Formula  Space group  Method  DOS at the Fermi level [per eV per atom]
AuCu₃Pd₂  P4/mmm, tetragonal  r2SCAN  0.25
Ga₅Pt₂Sr  Immm, orthorhombic  r2SCAN  0.26
LaMgPd₄  F-43m, cubic  r2SCAN  0.45
LaYPd4  F-43m  r2SCAN  0.26